Formula & Space group & Case & Method & Remark & Result \\
\hline
4H-SiC & #186 & Sc replacing Si paired with vanadium replacing Si, 4H polytype, charge +1, spin 1/2, on the quasi-cubic site of Si and the quasi-cubic site of Si, about C1 symmetry, nucleus: Si with 4 C at 1.86 to 1.88 Å, 1.86 Å from the atom with the most spin & DD-PBE0 on HSE06 geometries & - & integrated spin magnetization in the atom's Voronoi volume 0.003 electrons \\
Al(CH3CH(CH2)CH3)3Cl on D023-ZrAl3(110), Al-terminated & - & - & rev-vdW-DF2 & - & Bader charge on the adsorbate (net) -0.97 e; work function change upon adsorption at one adsorbate per 2.45 nm² 0.11 eV; highest unscaled harmonic adsorbate frequency ω_max 3008 cm^-1 \\
a-In–Ga–Zn–O with cation ratio In:Ga:Zn = 1:2:1 & - & O atom (neighbours Zn at 1.96 Å (which has 4 O), Ga at 1.97 Å (5 O), Ga at 1.97 Å (5 O); 2.56 Å from the defect) at an O vacancy holding one H (charge +1; as H on metal; the missing O was bonded to 1 In and 2 Zn; nearest metals Zn at 1.9 Å, In at 1.9 Å, Zn at 1.9 Å, Ga at 3.5 Å and Ga at 3.7 Å) & HSE06 ΔSCF on r²SCAN geometries & not checked against measurements; a learned potential made the glass; includes a lasting rearrangement of the glass; without the cell's charged background, about 0.2 eV higher per unit of positive charge & O 1s core-level binding energy shift relative to the O average in the defect-free film -0.03 eV \\
the gas-phase dissociative electron attachment e⁻ + CoCp(CO)(py) → Co(CO)(py) + Cp⁻ & - & py: pyridine & B2GP-PLYP-D3(BJ)//ωB97X-D3(BJ) & not checked against measurements; a ground state's spin is unsure; spin-contaminated; an electronic state is unsure & thermochemical threshold at 0 K 0.93 eV \\
HfB2 & P6/mmm & Ni on Hf's site & PBEsol on r²SCAN geometries & not checked against measurements; may not be converged with the cell's size & defect formation energy of dissolved Ni, chemical potentials fixed by bulk Ni and bulk Hf 4.50 eV \\
Si & - & interstitial Re atom, charge 0, spin 1/2, about D2 symmetry, nucleus: Si with 4 Si at 2.35 to 2.36 Å, 4.5 Å from the atom with the most spin, mean of 4 alike, the higher in axial coupling's size of 2 such & DD-PBE0 on HSE06 geometries & - & integrated spin magnetization in the atom's Voronoi volume 0.007 electrons \\
β-Si3N4(0001) with NH2 and NH coverages of 6.0 and 6.0 nm⁻² & - & band of the bend of NH bonded to two Si (the lower in wavenumber of 2 such; one mode per cell) at the reacting site before the step N-HfCl(NH2)2* + NH3 → N-Hf(NH2)3* + HCl (earlier: HfCl4 binds at N-H and loses Cl as HCl, then NH3 replaces the grafted group's Cl with NH2, releasing HCl (twice)), cell area 1.5 nm² & r²SCAN+rVV10 & not checked against measurements; less sure, as it couples to atoms that were held & per-cell infrared absorption intensity for light polarized normal to the surface 3.6 km/mol \\
amorphous In-Ga-O with In:Ga = 1:2 & - & O atom (bonded to 1 In and 2 Ga; 2.81 Å from the defect) at an O vacancy holding one H (charge -1; as H on metal; the missing O was bonded to 3 Ga; nearest metals Ga at 1.9 Å, Ga at 2.1 Å, Ga at 2.4 Å, Ga at 2.7 Å and Ga at 3.4 Å) & DFT (r2SCAN) & not checked against measurements; a learned potential made the glass; it may ionize in a larger cell; metals trap two of the electrons, and in HSE06 such forms are almost never as stable as charge +1; without the cell's charged background, about 0.2 eV higher per unit of positive charge; with the core hole its sign may differ & initial-state chemical shift of the O 1s binding energy from its mean in the defect-free film 0.40 eV; O 1s BE shift (initial state only, same atom, defective minus pristine) 0.03 eV \\
Si2N2O (amorphous, surface groups per nm²: 1.7 NH2, 3.4 OH, 3.4 NH) & - & etch step (*NH)2(*O)Si(OH) + HCl(g) → (*NH)2SiCl(OH) + *OH (HCl breaking the Si-O back bond), central Si with r(Si–O) = 1.62, 1.66 Å and r(Si–N) = 1.70, 1.73 Å before reaction, scissile bond 1.66 Å, A_cell = 1.18 nm² & HSE06-D3(BJ)//r²SCAN+rVV10 & r2SCAN+rVV10 missed its lab check on barriers; a higher saddle may lie on the way; a proton is already shared or passed in the adsorbed state; its edge-sharing tetrahedra may be unusually reactive; one patch of a glass that a learned potential made; one site of one small amorphous model; the saddle covers only a later part of the step; the surface is metastable, as it has a lower form & forward barrier from the adsorbed state 1.84 eV \\
a Si dangling bond (backed by two Si and one O) with added OH near the interface of HfSiO4 on Si(001) & - & 0.6 Å into the Si from interface 2, the lower (001) face of Si against HfSiO4 & HISS & one site in one model; the site was built around H, so may be tight; a lower structure may be missing; not checked against measurements & energy of the passivation reaction with O2 and H2 molecules as atom reservoirs, Fermi level at the mid-gap of Si, exothermic < 0 -4.74 eV; reaction energy for passivation by H2O with release of 1/2 H2 (E_F at Si mid-gap, negative = exothermic) -1.98 eV \\
Al3InAs4 & #215 & Nb replacing Al, ordered compound, μ_i set to the pure elements & hybrid DFT (HSE06) & a hybrid suits this metal reservoir poorly; not checked against measurements & formation energy with the Fermi level at midgap 2.01 eV; preferred defect charge q with the electron chemical potential at mid-gap 0.00 e; E_f(q = +2, E_F = E_VBM) 1.24 eV; E_f(q = +1, E_F = E_VBM) 1.29 eV; E_f(q = 0, E_F = E_VBM) 2.01 eV; E_f(q = -1, E_F = E_VBM) 4.03 eV \\
the reaction Ru(chd)(CO)3* → Ru(chd)(CO)2* + CO* on Ru(10-15) precovered with 11.8 H per nm² & - & 1.69 nm² cell, chd: 1,3-cyclohexadiene & harmonic transition-state theory on optB88-vdW//rev-vdW-DF2 & the same calculation in rev-vdW-DF2 missed its lab check on clean surfaces' barriers; no saddle, as the path falls straight to the products; may be too fast, as any rise to the separated fragments isn't counted & base-10 logarithm of the reaction probability per incident gas molecule at 300 °C, if not blocked by the layer 0.0 \\
CCCC* → CCC* + C* on Al/Co-terminated CoAl(110) & - & - & optB88-vdW//rev-vdW-DF2 & not checked against measurements; the program warned about an electronic state & reaction energy at infinite separation of the adsorbed species -0.02 eV \\
AlN & - & Be replacing Al paired with an interstitial H atom, spin-1/2 center with charge -1, near-Cs symmetry & r²SCAN on HSE06 geometries & this charge is never the stable one & integrated spin density summed over all Al sites 0.09 electrons; integrated spin density summed over all Be sites 0.00 electrons; integrated spin density summed over all H sites 0.51 electrons; integrated spin density summed over all N sites 0.40 electrons \\
F/a-HfO2 at 6.7 F atoms nm⁻² & - & surface Hf atom (bonded to 6 O, and to F of the adsorbate; 3.7 Å below the adsorbate-free surface's top heavy atom) beside intact adsorbed SiF4, θ = 0.84 nm⁻² & r²SCAN ΔSCF on r²SCAN+rVV10 geometries & its lab check passed, but had no case like this; one small patch, and a learned potential made the glass; the surface is metastable, as it has a lower form; a bond of the surface opens; less sure for a transition metal in a compound & XPS chemical shift of Hf 4f7/2 from the substrate component 0.40 eV; initial-state contribution to the substrate-referenced hafnium 4f7/2 binding-energy shift 0.32 eV; final-state contribution to the Hf 4f7/2 core-level shift relative to the substrate peak 0.08 eV \\
hydroxylated α-Al2O3 (0001) facet with bridge-bonded OH at a surface concentration of 15.3/nm² & - & surface O atom (bonded to H and Al, and to Ta of the adsorbate; donating 2 H bonds to O; 0.3 Å above the adsorbate-free surface's top heavy atom) beside intact adsorbed Ta(OEt)5, θ = 0.73 nm⁻² & r²SCAN ΔSCF on r²SCAN+rVV10 geometries & its lab check passed, but had no case like this & O 1s core-level binding energy (CLBE, from the surface's pre-adsorption vacuum level, aligned to one measured peak) 536.08 eV; XPS chemical shift of O 1s from the substrate component 1.83 eV; initial-state contribution to the substrate-referenced oxygen 1s binding-energy shift 1.74 eV; final-state contribution to the O 1s core-level shift relative to the substrate peak 0.09 eV \\
water-induced Si–O bond scission in aqueous SiF3-OSi(OH)3 (a molecular model of SiO2) & - & associative pathway in pure water, 4 extra explicit H2O & PBE0-D3(BJ)/SMD//B3LYP-D4 & this method missed its lab check & Gibbs free energy change at 25 °C on going from the separated reactants to transition state 4 (breaking of the Si-O bond) 38.4 kJ mol⁻¹; product-complex free energy at 25 °C, referenced to the free reactants 14.6 kJ mol⁻¹ \\
reaction Al(CH3CH(CH2)CH3)2* + Ti(N(CH3)2)2Cl2* → Al(CH3CH(CH2)CH3)2Cl* + Ti(N(CH3)2)2Cl* on Al-terminated Al3Ti(110) & - & - & r²SCAN+rVV10//rev-vdW-DF2 & this method puts whole depositions too far uphill & reaction energy at infinite separation of the adsorbed species 0.01 eV \\
InAl3P4 & P-43m & Cl on P's site, an ordered alloy, in the growth that favours it most, with chemical potentials relative to the elements of -2.17 eV for Cl and -0.76 eV for P & r²SCAN with HSE06 band edges & not checked against measurements & E_f(q = +2, E_F = E_VBM) -0.30 eV; E_f(q = 0, E_F = E_VBM) 3.05 eV; formation energy with the Fermi level at midgap 2.10 eV \\
α-quartz SiO2(10-10) with 7.6 vicinal silanols per nm² & - & recoil ejection of O from the surface, kick along the outward normal to the O atom, which has 2 O-Si bonds to the surface and lies 1.12 Å below the highest atom, 1.31 nm² cell at 0 K & r²SCAN molecular dynamics & not checked against measurements & recoil energy threshold 11.9 eV; threshold recoil energy / frozen-atom removal energy 1.25 \\
ZnMgSe2 & #115 & Nb replacing Mg, alloy with an ordered atomic arrangement & DD-RSH-CAM & - & q_max (stable charge states) 3 e; minimum stable charge state 0.00 e \\
diffusion of the pair of substitutional As and a vacancy on Si sites along the coherent interface of C54 TiSi2(001) with O-terminated α-quartz SiO2(0001) & - & 0.1° twist, 1:1 matching of 2D unit cells, -2.9% and -3.4% strain on the SiO2 side, axes a, b, c in order of increasing length & RPBE & the same calculation in r2SCAN missed its lab check; an idealized interface & migration activation energy E_a,m parallel to [110] 1.61 eV; in-plane hopping barrier perpendicular to [110] 1.61 eV; excess migration barrier over bulk for the easiest direction 0.91 eV; migration barrier in the easiest direction minus the bulk's, plus the segregation energy -1.49 eV \\
amorphous In-Zn-O with In:Zn = 5:1 & - & O atom (neighbours In at 2.08 Å (which has 5 O), In at 2.12 Å (5 O), In at 2.24 Å (6 O), In at 2.27 Å (6 O); 3.43 Å from the defect) at an O vacancy (charge +2; the missing O was bonded to 4 In; nearest metals In at 2.3 Å, In at 2.5 Å, In at 2.6 Å, In at 2.7 Å and Zn at 3.2 Å), broadening width 1 eV, energies corrected to reproduce the experimental peak in ZnO & r²SCAN with half a core hole & such values missed their lab check; a learned potential made the glass & oxygen K-edge photoabsorption onset (defined by σ reaching 0.25 Mb) 531.12 eV; O K-edge XAS centroid (528–548 eV) 538.44 eV; photon energy of the 1st of 3 absorption maxima at the oxygen K edge 533.2 eV; O K-edge NEXAFS peak energy (2nd peak out of 3) 538.6 eV; energy position of peak 3 of 3 in the O K-edge absorption spectrum 540.9 eV \\
stibnite Sb2S3 & #62 & interstitial Na atom & DD-RSH-CAM & this charge state isn't settled & nearest-neighbor Na-S distance (charge state -1) 2.58 Å \\
orthorhombic MgZnO2 (Pmc2₁) doped with Ce at 3.12% of the Zn sites, i.e. 6.6×10²⁰ Ce per cm³ & - & ordered alloy, neutral dopants in a periodic supercell, undoped r2SCAN lattice parameters, without SOC & TASK on r²SCAN geometries & not checked against measurements & mean energy of the second-lowest majority-spin Ce f level in the conduction band (above the valence band edge) 4.55 eV; bottom of the second-lowest majority-spin Ce f level in the conduction band (above the valence band edge) 4.41 eV; top of the second-lowest majority-spin Ce f level in the conduction band (above the valence band edge) 4.59 eV; filling of the second-lowest majority-spin Ce f level in the conduction band 3.0 %; share on Ce of the second-lowest majority-spin Ce f level in the conduction band 60 % \\
GaN(10-10), with one F on each top Ga and one H on each top N & - & Si atom (in C3H9Si; bonded to 3 C, and to F of the surface) of reacted SiMe3Cl (split into C3H9FSi (with F from the slab, with no bond to the surface) and Cl (on Ga)), θ = 1.01 nm⁻² & PBEsol ΔSCF on r²SCAN+rVV10 geometries & its lab check passed, but had no case like this; other products may be lower & Si 2p3/2 core-level binding energy (CLBE, from the surface's pre-adsorption vacuum level, aligned to one measured peak) 106.90 eV \\
Al2SbAs & #115 & Bi replacing Sb, alloy with an ordered atomic arrangement & DD-RSH-CAM & a further charge may be stable & only stable charge state q 0.00 e \\
oxygen vacancy near the a-Al2O3/a-SiO2 interface & - & depth in a-SiO2 = 0.5 Å, relative to interface 1 & HISS & one site in one model; the defect moves or rebonds away from this site; the same calculation in HSE06 missed its lab check & 0/-2 CTL referenced to the VBM of amorphous Al2O3 6.08 eV \\
Si2Cl6* scission to SiCl2SiCl3* + Cl* over Ni-terminated δ-phase Ni2Si (100) (lattice axes b < a < c) carrying 1.9 preadsorbed CH2CHCH2 per nm² & - & surface cell area 1.05 nm² & r²SCAN+rVV10//rev-vdW-DF2 & the same calculation in rev-vdW-DF2 missed its lab check on clean surfaces' barriers; any barrier to entering the layer is left out; the saddle is mainly another motion than the bond's breaking & apparent activation barrier, referenced to the gas-phase reactant -0.95 eV \\
second TS in the neutral hydrolysis of the Si-N linkage of the Si(OH)3-NHSiH3 silicon nitride cluster in water & - & 6 further explicit waters, in pure water, associative path; at this point: Si-N breaks & ωB97M-V/SMD//B3LYP-D4 & - & WBI of the Si–N bond to the leaving group 0.20; central Si atomic charge (IAO) 1.84 e; net atomic charge of the leaving N from IAO population analysis -0.97 e \\
Ti substituting for Al at the coincidence interface of RuAl(110) with Ti-terminated TiN(111) & - & one solute atom per 1.64 nm², matched at 13:21 surface cells, rotated by 11.3°, TiN strained by 1.7% and -1.2% & DFT (r2SCAN) & this method missed its lab check; an idealized interface, with no sites tried inside the TiN; the conductor would break within itself first & solute-induced change in the work of separation per solute atom in the Rice-Wang model, solute on the RuAl side after fracture (negative = embrittling) -0.11 eV; change in ideal work of separation per unit area on solute segregation, solute remaining on the RuAl surface -0.01 J/m² \\
Si-H bond of Si(SiH3)3-H, a model cluster for silicon, oxidized by aqueous H2O2 in the presence of HF & - & 1 mol dm⁻³ preassociated etchant, 3 further water molecules treated explicitly, oxidation in one elementary step & ωB97M-V/SMD//B3LYP-D4 & this method missed its lab check & electronic energy of the transition state relative to the separated reactants (Si-O forms, H-O forms, Si-H breaks, O-O breaks and 4 H transfers) 104.4 kJ/mol \\